First-principles data

Al<sub>3</sub>Pt<sub>2</sub>RhZr<sub>3</sub> (P-62m, no. 189)
functional: r²SCAN
volume-normalized absorption cross section of a small nanosphere in water (400–700 nm): 14 μm²/μm³
volume-normalized absorption cross section of a small nanosphere in water (700–1350 nm): 4.6 μm²/μm³

Ba<sub>2</sub>CaSn<sub>2</sub> (C2/m, no. 12)
functional: r²SCAN
nearest-neighbour spacing d(Sn–Sn): 2.99 Å
Ca–Sn nearest-neighbor distance: 3.22 Å
Ba–Sn nearest-neighbor distance: 3.59 Å

Cr<sub>4</sub>PdRh (F-43m, no. 216)
functional: r²SCAN
computed E<sub>g</sub>: 0.00 eV

Ba2Pt4ZnAs3 (P-4m2)
functional: r²SCAN
worst-axis ρ<sub>0λ</sub>: 31.3 ×10⁻¹⁶ Ω m²

Cd<sub>2</sub>Cs<sub>3</sub>KPb<sub>2</sub> (Pm, no. 6)
functional: r2SCAN shifted to the HSE06 gap
computed E<sub>onset</sub> − E<sub>g</sub>: 0.10 eV
energy at which direct absorption first reaches 10 per micrometre: 1.41 eV
α<sub>direct</sub> at λ = 589 nm: 60 per μm
photovoltaic efficiency limit of a 0.5 μm film from direct optical transitions: 16.6 %

Ca<sub>3</sub>Ga<sub>3</sub>Rh<sub>2</sub> (Pnma, no. 62)
functional: r²SCAN
stiffness coefficient c<sub>11</sub>: 93.6 GPa
stiffness coefficient c<sub>12</sub>: 59.7 GPa
stiffness coefficient c<sub>13</sub>: 49.9 GPa
stiffness coefficient c<sub>22</sub>: 129 GPa
stiffness coefficient c<sub>23</sub>: 47.1 GPa
stiffness coefficient c<sub>33</sub>: 74.5 GPa

BCaCo<sub>2</sub>Ga<sub>2</sub> (P4/mmm, no. 123)
functional: r²SCAN
DOS(E<sub>F</sub>): 0.31 per eV per atom

CaBiPuO6 (P-31c)
functional: r²SCAN
μ<sub>0M</sub>: 0.085 T

Cl<sub>9</sub>Mg<sub>2</sub>SnTl<sub>3</sub> (P-3m1, no. 164)
functional: r2SCAN+rVV10
energy spacing of the two uppermost valence bands: 1.22 eV

TiPdZn6 (P4/mmm)
functional: r²SCAN
average interband ε₂ between 800 and 2500 nm: 32

HfZnZr (I4mm, no. 107)
functional: r²SCAN
lightness in the CIE L*a*b* color space: 79
CIELAB a*: 1
CIELAB b* (+ yellow, − blue): 1
C* (CIELAB color): 1

Ca2Au (Pnma)
functional: r²SCAN
Ca–Au nearest-neighbor distance: 3.03 Å